Calculations on monoclinic ordered Mg0.5Zn0.5O (010) (Cm, No. 8) (6.5 Å slab) with GGA-PBE yield a CBM depth below vacuum of 3.52 eV.